{"formula": "VNbO4", "sg": "I41md", "xc": "r2SCAN", "lattice constant a [Å]": 6.625, "lattice constant c [Å]": 6.021, "density [g/cm³]": 5.225, "mean distance to the nearest neighbour [Å]": 1.959, "shortest distance between two atoms [Å]": 1.930}